Within DFT-r2SCAN, Ca2Rh5SnSi2 in P4/mbm is found to have a free-carrier plasma frequency of 2.94 eV, a root mean square (RMS) electron velocity on the Fermi surface of 5.00 ×10⁵ m/s, a ρλ of 30.0 ×10⁻¹⁶ Ω m², an ωp,min of 1.93 eV, a maximum plasma frequency of 4.30 eV and a best-axis ρλ of 14.8 ×10⁻¹⁶ Ω m².
Within r2SCAN+rVV10, SnO2Se2Cl8 in C2/c is found to have an electric field gradient (EFG) Vzz at selenium nuclei of -28.8 ×10²¹ V/m² and a Se quadrupolar asymmetry parameter ηQ of 0.17.
FrPdTe in C2/m was studied in r2SCAN+rVV10, where its colour parameter L* equals 49, its CIELAB red-green coordinate a* equals 11, its colour coordinate b* equals -9 and its C*ab equals 14.
Within DFT-r2SCAN, Y6C2OS3 in C2/m is found to have a colour parameter L* of 55, a CIELAB red-green coordinate a* of -7, a colour coordinate b* of -3 and a C*ab of 8.